[rev-vdW-DF2] bare Rh(111), ordered monolayer of the alkyne C20H38 (R-C≡CH → RCC* + ½ H2, R = octadecyl), 4.02 molecules per nm², 1 per cell (remark: this kind of calculation missed its lab check): monolayer thickness (from the uncoated surface's top atom to the molecules', not counting H) = 17.8 Å
[rev-vdW-DF2] bare Pt(111), ordered monolayer of the carboxylic acid C13H26O2 (R-COOH → RCOO* + ½ H2, R = dodecyl), 4.28 molecules per nm², 2 per cell (remark: this kind of calculation missed its lab check): monolayer thickness (from the uncoated surface's top atom to the molecules', not counting H) = 14.0 Å
[rev-vdW-DF2] adsorbate-free Mo(110) surface, ordered monolayer of C6H6O (R-OH → RO* + ½ H2, R = phenyl), 2-molecule cell, 4.09 molecules/nm² (remark: this kind of calculation missed its lab check; a ring has leant over, and binds through its carbons): monolayer thickness (from the uncoated surface's top atom to the molecules', not counting H) = 4.1 Å
[rev-vdW-DF2] adsorbate-free W(110) surface, ordered monolayer of the carboxylic acid C7H5F9O2 (R-COOH → RCOO* + ½ H2, R = 1H,1H,2H,2H-perfluorohexyl), 1-molecule cell, 2.36 molecules/nm² (remark: this kind of calculation missed its lab check; a carboxylate has bent over, and binds through its carbon too): monolayer thickness (from the uncoated surface's top atom to the molecules', not counting H) = 7.4 Å
[rev-vdW-DF2] clean AlN(10-10) surface, ordered monolayer of the sulfonic acid C8H18O3S (R-SO3H → RSO3* + H*, R = octyl, H* on a surface anion), 2-molecule cell, 2.59 molecules/nm² (remark: this kind of calculation missed its lab check): monolayer thickness (from the uncoated surface's top atom to the molecules', not counting H) = 7.6 Å
[rev-vdW-DF2] bare CoSi2(111), ending in a Si-Co-Si trilayer, ordered monolayer of the amine C6H7N (R-NH2 → RNH2*, R = phenyl), 2-molecule cell, 4.1 molecules/nm² (remark: this kind of calculation missed its lab check; not every molecule is bonded to the surface): monolayer thickness (from the uncoated surface's top atom to the molecules', not counting H) = 5.8 Å
[rev-vdW-DF2] bare rutile SnO2(110), ordered monolayer of the carboxylic acid C12H22O2 (R-COOH → RCOO* + H*, R = undec-10-enyl, H* on a surface anion), 2.33 molecules per nm², 1 per cell (remark: this kind of calculation missed its lab check; sensitive to the slab's thickness): monolayer thickness (from the uncoated surface's top atom to the molecules', not counting H) = 7.5 Å
[rev-vdW-DF2] hydroxylated wurtzite ZnO(0001), with 5.6 bridging OH per nm², ordered monolayer of the aminosilane C16H37NSi (O-H* + R-SiMe2(NMe2) → O-SiMe2R* + HNMe2, R = dodecyl), 2-molecule cell, 2.22 molecules/nm² (remark: this kind of calculation missed its lab check; the polar slab has an unscreened field): monolayer thickness (from the uncoated surface's top atom to the molecules', not counting H) = 9.3 Å
[rev-vdW-DF2] adsorbate-free Au(111) surface, ordered monolayer of the amine C6H7N (R-NH2 → RNH2*, R = phenyl), 2-molecule cell, 3.92 molecules/nm² (remark: this kind of calculation missed its lab check; without the herringbone reconstruction; not every molecule is bonded to the surface): monolayer thickness (from the uncoated surface's top atom to the molecules', not counting H) = 5.7 Å
[rev-vdW-DF2] clean monoclinic ZrO2(001), ordered monolayer of the phosphonic acid C18H39O3P (R-PO(OH)2 → RPO3H* + H*, R = octadecyl, H* on a surface anion), 2-molecule cell, 2.48 molecules/nm² (remark: this kind of calculation missed its lab check; protons moved, so the layer isn't quite the equation's product; includes a rearrangement of the surface): monolayer thickness (from the uncoated surface's top atom to the molecules', not counting H) = 11.8 Å
[rev-vdW-DF2] clean RuAl(110) surface, ordered monolayer of the carboxylic acid C3H6O2 (R-COOH → RCOO* + ½ H2, R = ethyl), 2-molecule cell, 5.32 molecules/nm² (remark: this kind of calculation missed its lab check; r2SCAN+rVV10's magnetism here may be an artefact): monolayer thickness (from the uncoated surface's top atom to the molecules', not counting H) = 4.3 Å
[rev-vdW-DF2] clean TiN(100) surface, ordered monolayer of the thiol C12H23F3S (R-SH → RS* + ½ H2, R = 12,12,12-trifluorododecyl), 2-molecule cell, 3.2 molecules/nm² (remark: this kind of calculation missed its lab check): monolayer thickness (from the uncoated surface's top atom to the molecules', not counting H) = 12.1 Å